Computed values

With GFN1-xTB (tight binding), we obtain for 9R Cu an energy relative to fcc of 0.94 meV per atom. Calculations on body-centered cubic Au with DFT-LDA (remark: doubtful: it includes the strain energy of another functional's geometry) yield an energy relative to fcc of 25.69 meV per atom. With HSE12s, we obtain for Pb (Im-3m) (remark: doubtful: it includes the strain energy of another functional's geometry) an energy relative to fcc of 61.21 meV per atom.